First-principles data

Q: What does DD-r2SCAN give for Mg on Al's site next to Si on Al's site in alpha-Al2O3 (R-3c) (in its lowest form at each charge) (remark: the supercell may bias an open shell's anisotropy; not checked against measurements)?
A: The minimum principal component of the elastic dipole tensor, charge state +1, Fermi level at the valence band maximum (positive for expansion) is 0.2 eV, the P2 (principal elastic dipole components ordered P1 ≤ P2 ≤ P3, positive = expansive), q = +1, EF = E_VBM is 3.1 eV and the largest principal value of the elastic dipole tensor in charge state +1 with the Fermi level at the VBM (positive for lattice expansion) is 9.9 eV.

Task: estimate the DD-r2SCAN result for a Ge–B defect pair (Ge_Si–B_Si) in β-Si3N4 (minimum-energy configuration at every charge state) (remark: not checked against measurements).
Answer: minimum principal component of the elastic dipole tensor, charge state -1, Fermi level at the valence band maximum (positive for expansion) -5.7 eV, P2 (principal elastic dipole components ordered P1 ≤ P2 ≤ P3, positive = expansive), q = -1, EF = E_VBM -4.6 eV and largest principal value of the elastic dipole tensor in charge state -1 with the Fermi level at the VBM (positive for lattice expansion) -4.5 eV

Q: What does DD-r2SCAN give for a Fe dopant on a Ga site in gallium arsenide GaAs (minimum-energy configuration at every charge state)?
A: The minimum principal component of the elastic dipole tensor, charge state -1, Fermi level at the valence band maximum (positive for expansion) is -0.3 eV, the P2 (principal elastic dipole components ordered P1 ≤ P2 ≤ P3, positive = expansive), q = -1, EF = E_VBM is -0.3 eV and the largest principal value of the elastic dipole tensor in charge state -1 with the Fermi level at the VBM (positive for lattice expansion) is 0.7 eV.

Q: What does DFT-HSE06 give for a Ga–As defect pair (Ga_Si–As_Si) in 4H-SiC (minimum-energy configuration at every charge state) (remark: not checked against measurements)?
A: The minimum principal component of the elastic dipole tensor for q = 0 (positive = expansive) is 8.8 eV, the intermediate eigenvalue of the elastic dipole tensor in charge state 0 (positive for lattice expansion) is 9.0 eV and the largest principal value of the elastic dipole tensor in charge state 0 (positive for lattice expansion) is 9.1 eV.

Task: estimate the DFT-r2SCAN result for a Nb–Ge defect pair (Nb_Zr–Ge_Zr) in monoclinic ZrO2 (minimum-energy configuration at every charge state) (remark: the supercell may bias an open shell's anisotropy; not checked against measurements).
Answer: minimum principal component of the elastic dipole tensor, charge state -2, Fermi level at the valence band maximum (positive for expansion) 3.7 eV, P2 (principal elastic dipole components ordered P1 ≤ P2 ≤ P3, positive = expansive), q = -2, EF = E_VBM 6.2 eV and largest principal value of the elastic dipole tensor in charge state -2 with the Fermi level at the VBM (positive for lattice expansion) 15.5 eV

Q: What does DFT-r2SCAN give for a Mn–B defect pair (Mn_Ga–B_Ga) in gallium nitride GaN (minimum-energy configuration at every charge state) (remark: not checked against measurements)?
A: The minimum principal component of the elastic dipole tensor for q = 0 (positive = expansive) is -19.5 eV, the intermediate eigenvalue of the elastic dipole tensor in charge state 0 (positive for lattice expansion) is -14.1 eV and the largest principal value of the elastic dipole tensor in charge state 0 (positive for lattice expansion) is -11.0 eV.

Q: What does DFT-HSE06 give for Hf on Si's site next to Mg on Si's site in α-quartz SiO2 (P3221) (in its lowest form at each charge) (remark: the supercell may bias an open shell's anisotropy; depends on the cell's size; not checked against measurements)?
A: The minimum principal component of the elastic dipole tensor, charge state -1, Fermi level at the valence band maximum (positive for expansion) is -8.9 eV, the P2 (principal elastic dipole components ordered P1 ≤ P2 ≤ P3, positive = expansive), q = -1, EF = E_VBM is 6.7 eV and the largest principal value of the elastic dipole tensor in charge state -1 with the Fermi level at the VBM (positive for lattice expansion) is 20.1 eV.

Task: estimate the DFT-HSE06 result for a S–Li defect pair (S_N–Li_Al) in aluminum nitride AlN (minimum-energy configuration at every charge state) (remark: not checked against measurements).
Answer: minimum principal component of the elastic dipole tensor, charge state +1, Fermi level at the valence band maximum (positive for expansion) 15.9 eV, P2 (principal elastic dipole components ordered P1 ≤ P2 ≤ P3, positive = expansive), q = +1, EF = E_VBM 16.0 eV and largest principal value of the elastic dipole tensor in charge state +1 with the Fermi level at the VBM (positive for lattice expansion) 20.3 eV

Q: What does DFT-PBEsol give for a Pt interstitial defect in zircon-type ZrSiO4 (in the lowest-lying minimum on its diffusion path) (remark: a rival form or path lies close; not checked against measurements)?
A: The minimum principal component of the elastic dipole tensor for q = 0 (positive = expansive) is 10.3 eV, the intermediate eigenvalue of the elastic dipole tensor in charge state 0 (positive for lattice expansion) is 15.5 eV and the largest principal value of the elastic dipole tensor in charge state 0 (positive for lattice expansion) is 19.5 eV.

Q: What does DFT-r2SCAN give for a F–Si defect pair (F_i–Si_Ge) in Ge (minimum-energy configuration at every charge state)?
A: The minimum principal component of the elastic dipole tensor, charge state -1, Fermi level at the valence band maximum (positive for expansion) is -0.1 eV, the P2 (principal elastic dipole components ordered P1 ≤ P2 ≤ P3, positive = expansive), q = -1, EF = E_VBM is 2.9 eV and the largest principal value of the elastic dipole tensor in charge state -1 with the Fermi level at the VBM (positive for lattice expansion) is 2.9 eV.

Task: estimate the DD-r2SCAN result for a Ti–F defect pair (Ti_Mg–F_O) in magnesium oxide MgO (minimum-energy configuration at every charge state) (remark: the supercell may bias an open shell's anisotropy; not checked against measurements).
Answer: minimum principal component of the elastic dipole tensor, charge state +1, Fermi level at the valence band maximum (positive for expansion) 6.1 eV, P2 (principal elastic dipole components ordered P1 ≤ P2 ≤ P3, positive = expansive), q = +1, EF = E_VBM 6.4 eV and largest principal value of the elastic dipole tensor in charge state +1 with the Fermi level at the VBM (positive for lattice expansion) 6.4 eV

Q: What does DFT-r2SCAN give for an Al–Ag defect pair (Al_Zn–Ag_Zn) in zinc oxide ZnO (minimum-energy configuration at every charge state) (remark: not checked against measurements)?
A: The minimum principal component of the elastic dipole tensor for q = 0 (positive = expansive) is 2.9 eV, the intermediate eigenvalue of the elastic dipole tensor in charge state 0 (positive for lattice expansion) is 3.2 eV and the largest principal value of the elastic dipole tensor in charge state 0 (positive for lattice expansion) is 4.5 eV.